DFT results

Formula	Symmetry	System	Method	Result
Co2GeAs5	P1	no spin	r²SCAN	density ρ 6.77 g/cm3; cohesive energy Ec 3.62 eV/atom; DOS at the Fermi level 0.318 per eV per atom
GdNi4Si	Cmmm	-	PBEsol	density ρ 8.79 g/cm3; DOS at the Fermi level 0.64 per eV per atom
BaAl3Si	P4/nmm	-	r²SCAN	density ρ 3.63 g/cm3; energy above the lowest-energy combination of other phases 45 meV atom⁻¹; cohesive energy Ec 3.78 eV/atom; DOS at the Fermi level 0.31 per eV per atom
cubic BaAgAsS₃	P2₁3, no. 198	-	r²SCAN	density ρ 3.66 g/cm3; energy above the lowest-energy combination of other phases 21 meV atom⁻¹; cohesive energy Ec 3.75 eV/atom